Computed values

Within r2SCAN meta-GGA, orthorhombic Li₃AlSiO₅ [#33] is found to have a total magnetic moment per atom of 0.00 Bohr magnetons per atom.
Within r2SCAN+rVV10, rhombohedral NaLuS₂ (sodium lutetium sulfide) [#166] is found to have a total magnetic moment per atom of 0.00 Bohr magnetons per atom.